Crystal; Symmetry; System; Method; Remark; Result
the gas-phase dissociative electron attachment e⁻ + BHFCl → BFCl⁻ + H; -; -; PBE0-D3(BJ)//ωB97X-D3(BJ); not checked against measurements; reaction threshold energy from thermochemistry at 0 K 3.16 eV
gas-phase reaction Mo(NMe2)6 → MoH(NMe2)5 + MeN=CH2; -; -; r²SCAN-D4//ωB97M-V; not checked against measurements; one-step enthalpic barrier at 298 K 232.7 kJ mol⁻¹
gas-phase reaction Ru(tmm)(CO)2 + HOSiH2OSiH2OH → RuH(OSiH2OSiH2OH)(tmm)(CO)2; -; "second reactant: a molecular model of a pair of neighbouring silanols; surface modeled: silica; tmm: trimethylenemethane"; transition-state theory with Eckart tunneling on PBE0-D3(BJ)//ωB97X-D3(BJ); "not checked against measurements; in ωB97M-V at 300 °C it's limited by the product's own Gibbs energy, so only an upper bound; the pair has a much lower bound form, so the molecule may stay on the site instead; the new group bends back onto the metal, which a surface may not allow; a proton relay through the neighboring OH wasn't searched, and can be far lower; a species has a lower, rearranged form; needs a change of spin, so may be far slower; a species is a high-lying triplet, not what would really form"; "base-10 logarithm of the bimolecular rate constant in cm³ molecule⁻¹ s⁻¹ for the singlet path at 100 °C in the high-pressure limit -31.5; base-10 logarithm of the bimolecular rate constant in cm³ molecule⁻¹ s⁻¹ for the singlet path at 200 °C in the high-pressure limit -28.0; base-10 logarithm of the bimolecular rate constant in cm³ molecule⁻¹ s⁻¹ for the singlet path at 300 °C in the high-pressure limit -25.7; base-10 logarithm of the bimolecular rate constant in cm³ molecule⁻¹ s⁻¹ for the singlet path at 400 °C in the high-pressure limit -24.0"
2D In2Se3 (monolayer, structure type α-In2Se3); -; at +2% biaxial strain, relaxed from a polar start, fourfold metal below and sixfold above; HSE06 on r²SCAN+rVV10 geometries; not checked against measurements; "VBM vs. upper vacuum level (at 0.35 of Γ→M) -7.060 eV; Γ-valley conduction band edge Ec relative to the vacuum level on the upper side -5.594 eV"
gaseous IrCp(chd); -; name: (1,3-cyclohexadiene)(cyclopentadienyl)iridium; ωB97X-D3(BJ); -; ZPE 5.770 eV
Ir(111), with a quarter layer of O in fcc hollows (2×2); -; "C atom (bonded to H, 2 C and Ru; one of 7 alike) of intact adsorbed Ru(EtCp)2, coverage 0.98 per nm²"; r²SCAN ΔSCF on r²SCAN+rVV10 geometries; "not checked against measurements; partly dissociated, with a bond stretched by over 18%"; initial-state part of the C 1s shift (relative to C bonded to H, 2 C and Ru in gaseous Ru(EtCp)2, 1.43, 1.43 and 2.18 Å from its heavy neighbours, after adding the adsorbate-free surface's work function) 2.22 eV
diamond cubic Si; Fd-3m; Pt on Si's site, charge 0, atom: Si with 1 Pt at 2.34 Å and 3 Si at 2.34 to 2.39 Å, 2.3 Å from the defect; PBEsol ΔSCF on r²SCAN geometries; "such values missed their lab check; the ground state's spin is unsure; one k-point can split like atoms by about 0.3 eV; the frozen core may make Si's shifts 10 to 20% too large; less sure, as charge may have moved towards the hole"; binding-energy shift of the Si 2p photoemission peak from its position in the defect-free material 0.09 eV
monoclinic HfO2; P21/c; interstitial Rh, charge +3, atom: O with 1 Rh at 2.02 Å and 3 Hf at 2.13 to 2.22 Å, 2.0 Å from the defect; DFT (r2SCAN); -; "ground-state partial charge on oxygen from Bader analysis -1.19 e; defect-induced change in the Bader charge on oxygen 0.10 e"
hydroxylated α-Al2O3(0001) (15.3 bridging OH/nm²); -; -; HSE06 ΔSCF on r²SCAN+rVV10 geometries; its calibration, in a metal, may not carry over; BE(Al 2p3/2) relative to E_vac for interior atoms ~4 Å beneath the surface (single-line experimental calibration) 77.42 eV
the reaction Rh(CH2CHCH2)2* → Rh(CH2CHCH2)(CH2CCH2)* + H* on Si-terminated MnP-type RhSi(011) (axes b < a < c); -; -; harmonic transition-state theory on RPBE//rev-vdW-DF2; the barrier may be too low, as DFT didn't follow the whole path; "log10 k_fwd (s⁻¹) at 200 °C 1.8; log10 k_fwd (s⁻¹) at 300 °C 3.9; log10 k_fwd (s⁻¹) at 400 °C 5.3; log₁₀(k_−1/s⁻¹), reverse step, per site with θ = 1 for each reacting adsorbate, T = 300 °C 2.3"
NbAs; I41md; free-standing 0.68 nm thick (112) film, 6 atomic layers, unlike faces with the top one Nb-terminated, 300 K, current along [1-10]; PBEsol on rescaled r²SCAN geometries; "not checked against measurements; functionals differ widely on its moments"; "conductance per unit width in the ballistic limit 3.56 G₀/nm; G_ballistic/A 0.409 ×10¹⁵ S/m²; ballistic conductance per unit area normalised by its bulk value 6.65; σ/σ_bulk in the constant relaxation time approximation with τ = τ_bulk 2.21; G↑/(G↑ + G↓) in the ballistic limit (↑ = majority spin) 51 %"
SiGe (F-43m) with Tl on 6.25% of the Si sites (1.5×10²¹ cm⁻³); -; ordered alloy, periodic array of neutral dopants, at the undoped r2SCAN lattice, no spin-orbit coupling; TASK on r²SCAN geometries; "not checked against measurements; the mass is rough, as the band is strongly mixed"; folding-corrected band slope dE/dk at the Fermi surface relative to the undoped band's 0.96
free-standing (110) slab of polar orthorhombic (Pca21) ZrO2 with 7 cation layers; -; polar axis c, bare; one-shot HSE06 on r²SCAN+rVV10 orbitals and geometries; not checked against measurements; "surface energy γ (mean of both faces) 1.61 J m⁻²; E_rel (reference: bulk monoclinic P21/c) 596.3 meV per cation; E_rel of the parent crystal (reference: bulk monoclinic P21/c) 62.4 meV per cation"
Gd–Ti co-doped polar o-phase HfO2 (Pca2_1) with Gd on 12.5% and Ti on 6.25% of cation sites, compensated by vacancies on 3.12% of O sites; -; stress-free, one quasi-random Hf26Gd4Ti2O62 cell, single domain, axis 1 the long one and 3 along the polarization as counted from fluorite; r²SCAN+rVV10; "not checked against measurements; the polar phase is strongly distorted"; "e33 piezoelectric coefficient -0.69 C/m2; e31 piezoelectric coefficient -0.64 C/m2; e32 piezoelectric coefficient -0.59 C/m2; e15 piezoelectric coefficient 0.05 C/m2; e24 piezoelectric coefficient 0.67 C/m2"
gas-phase dissociative ionization e⁻ + GaMe(SH) → GaMe⁺ + SH + 2 e⁻; -; -; PBE0-D3(BJ)//ωB97X-D3(BJ); not checked against measurements; reaction threshold energy from thermochemistry at 0 K 9.86 eV
non-crystalline In–Ga–Zn oxide with [In]:[Ga]:[Zn] = 3:1:2; -; "O atom (bonded to 2 In, 1 Ga and 1 Zn; 2.74 Å from the defect) at an O vacancy (charge 0; the missing O was bonded to 2 In and 1 Ga; nearest metals In at 1.5 Å, In at 1.6 Å, Ga at 2.9 Å, Ga at 3.1 Å and In at 3.4 Å)"; DFT (r2SCAN); "such values missed their lab check; a learned potential made the glass; it may ionize in a larger cell; includes a lasting rearrangement of the glass"; "C_Q(¹⁷O) 2.75 MHz; EFG asymmetry parameter η 0.62"